Calculated properties

## In-Ga-O in the amorphous phase (In:Ga at. ratio 1:1), Ga atom (bonded to 4 O at 1.86 to 1.90 Å), non-defective cell, melt-quench realization 8
r²SCAN with semicore states results
remark: such values missed their lab check; a learned potential made the glass
nuclear quadrupole coupling constant C_Q of ⁷¹Ga: -14.4 MHz

## amorphous In-Ga oxide (In:Ga = 1:5), Ga atom (neighbours O at 1.80, 1.83, 1.86 and 2.05 Å; nearest metal In at 3.02 Å; 2.29 Å from the defect) at an O vacancy (charge +2; the missing O was bonded to 1 In and 2 Ga; nearest metals Ga at 1.7 Å, Ga at 2.3 Å, In at 2.5 Å, Ga at 3.0 Å and Ga at 3.2 Å)
LAK on r²SCAN geometries results
remark: such values missed their lab check; a learned potential made the glass
nuclear quadrupole coupling constant C_Q of ⁷¹Ga: 28.7 MHz
asymmetry parameter of the nuclear quadrupole interaction: 0.68

## In-Ga-O in the amorphous phase (In:Ga at. ratio 1:2), Ga atom (bonded to 4 O; 3.63 Å from the defect) at an O vacancy holding one H (charge -1; as H on metal; the missing O was bonded to 2 Ga; nearest metals Ga at 1.4 Å, Ga at 1.7 Å, Ga at 2.6 Å, In at 2.9 Å and In at 3.5 Å)
HSE06 on r²SCAN geometries results
remark: such values missed their lab check; a learned potential made the glass; metals trap two of the electrons, and in HSE06 such forms are almost never as stable as charge +1
nuclear quadrupole coupling constant C_Q of ⁷¹Ga: 21.0 MHz

## glassy Ga2O3, Ga atom (bonded to 4 O; 3.46 Å from the defect) at an O vacancy holding two H (charge +2; as one H on metal and a hydroxyl; the missing O was bonded to 3 Ga; nearest metals Ga at 1.9 Å, Ga at 2.3 Å, Ga at 2.5 Å, Ga at 2.7 Å and Ga at 2.9 Å)
LAK on r²SCAN geometries results
remark: such values missed their lab check; a learned potential made the glass
nuclear quadrupole coupling constant C_Q of ⁷¹Ga: 20.8 MHz

## amorphous indium gallium zinc oxide with an atomic ratio of In:Ga:Zn = 2:3:1, Ga atom (bonded to 5 O at 1.83 to 2.11 Å), non-defective cell, melt-quench realization 7
r²SCAN with semicore states results
remark: such values missed their lab check; a learned potential made the glass
nuclear quadrupole coupling constant C_Q of ⁷¹Ga: 13.8 MHz

## amorphous Ga-Zn oxide (Ga:Zn = 5:1), Ga atom (bonded to 4 O; 2.54 Å from the defect) at interstitial H (charge +1; as a hydroxyl; nearest metals Ga at 2.4 Å, Ga at 2.5 Å, Ga at 2.5 Å, Zn at 3.0 Å and Ga at 3.1 Å)
r²SCAN results
remark: such values missed their lab check; a learned potential made the glass
nuclear quadrupole coupling constant C_Q of ⁷¹Ga: 24.0 MHz
asymmetry parameter of the nuclear quadrupole interaction: 0.45

## Ga-Zn-O in the amorphous phase (Ga:Zn at. ratio 2:1), Ga atom (bonded to 4 O at 1.80 to 1.91 Å), non-defective cell, melt-quench realization 3
r²SCAN with semicore states results
remark: such values missed their lab check; a learned potential made the glass
nuclear quadrupole coupling constant C_Q of ⁷¹Ga: -22.0 MHz

## amorphous In-Ga-Zn oxide (In:Ga:Zn = 3:2:1), Ga atom (bonded to 4 O; 3.01 Å from the defect) at an O vacancy (charge 0; the missing O was bonded to 3 In; nearest metals In at 1.7 Å, In at 2.0 Å, In at 2.3 Å, Ga at 3.0 Å and Ga at 3.5 Å)
HSE06 on r²SCAN geometries results
remark: such values missed their lab check; a learned potential made the glass
nuclear quadrupole coupling constant C_Q of ⁷¹Ga: -14.9 MHz